Calculated properties

1. fluorinated β-Ga2O3(010), with 2.9 terminal F and 8.7 bridging F per nm², surface Ga atom (bonded to 3 O and F; 3.0 Å below the surface's top heavy atom; one of 4 alike): r2SCAN+rVV10 (remark: the surface is metastable, as it has a lower form) smallest bonded Ga–O distance 1.80 angstrom, maximum Ga–O bond length 1.84 angstrom, interatomic distance between bonded Ga and F atoms 1.83 angstrom
2. InGaZnO4 (amorphous, 6.9 surface OH per nm²), surface Ga atom (bonded to 5 O; 4.3 Å below the adsorbate-free surface's top heavy atom) beside intact adsorbed SiF4, surface coverage 0.86 nm⁻²: r2SCAN+rVV10 (remark: one small patch, and a learned potential made the glass; the surface is metastable, as it has a lower form; a bond of the surface opens) smallest bonded Ga–O distance 1.85 angstrom, maximum Ga–O bond length 2.07 angstrom